{"compound": "epsilon-Cu15Si4(110) surface", "method": "r2SCAN", "surface energy per unit area [J m⁻²]": 1.61}
{"compound": "Zr-Cu-Sn compound ZrCuSn", "space_group": "Pnma, #62", "system": "(010) slab", "method": "r²SCAN+rVV10", "surface energy per unit area [J m⁻²]": 1.77}
{"compound": "La2EuO3 (lanthanum europium oxide)", "space_group": "P-3m1, #164", "system": "(0001) slab", "method": "r²SCAN+rVV10", "surface energy per unit area [J m⁻²]": 1.34}
{"compound": "Ni3GaSn2", "space_group": "P6/mmm", "system": "(10-11) surface, no spin", "method": "r2SCAN", "surface energy per unit area [J m⁻²]": 1.08}
{"compound": "alpha-AgSbS2", "space_group": "C2/c", "system": "(102) surface", "method": "r2SCAN", "surface energy per unit area [J m⁻²]": 0.28}
{"compound": "Sr-Cu-Sn compound SrCu4Sn2", "space_group": "I4/mcm, #140", "system": "(101) slab", "method": "PBEsol", "surface energy per unit area [J m⁻²]": 1.04}
{"compound": "monoclinic copper germanium sulphide(110) surface", "method": "r2SCAN", "surface energy per unit area [J m⁻²]": 0.44}
{"compound": "Ni7Si (nickel silicide)", "space_group": "Fm-3m, #225", "system": "(110) slab", "method": "r2SCAN", "surface energy per unit area [J m⁻²]": 2.45}